Y2NiGaSn5 in #38
functional: r²SCAN
mean atomic volume: 23.8 Å³/atom

InAl2N3 in #36
functional: LDA
mean atomic volume: 11.6 Å³/atom

MgSnO3 in R3c
functional: r²SCAN
mean atomic volume: 11.1 Å³/atom

CaAu11Al in #12
functional: r²SCAN
mean atomic volume: 18.8 Å³/atom